| Compound | Space group | Case | Theory | Result |
|---|---|---|---|---|
| Sr2AuAsO6 | C2/m, No. 12 | under biaxial strain of -1.5% in the (010) plane | DFT-PBEsol | hole effective mass mh* harmonically averaged over directions 2.734 m0; energy difference ΔE with respect to the unstrained lattice 4.183 meV per atom; mean in-plane stress (negative in compression) -3.180 GPa |
| Mg2YTaO6 | R3, No. 146 | - | hybrid DFT (HSE06) | average electron effective mass 1.71 m0 |